DFT results

At the r2SCAN+rVV10 level, the reaction N-H* + HfCp2Cl2 → N-Hf(C5H5)Cl2* + CpH (HfCp2Cl2 = dichlorobis(cyclopentadienyl)hafnium) on a-Si3N4 with 4.3 NH2/nm² and 4.3 NH/nm² (simulation cell cross-section 1.16 nm²) (remark: its edge-sharing tetrahedra may be unusually reactive; one patch of a glass that a learned potential made; the slab has a lower form) shows a length of the new Hf-N bond in the product of 2.07 angstrom.